Simulation summary

We ran rVV10 on a neutral Te vacancy (site 1 of 3) in In2Ga2SeTe3 in P3m1 (32-atom cell, from the pure elements) and found that its energy of formation is 1.6 eV.
When Cu_Mg× in cubic Cu4PtMg in F-43m (24-atom simulation cell, with respect to the elemental phases) is calculated with r²SCAN, the energy of formation is 1.5 eV.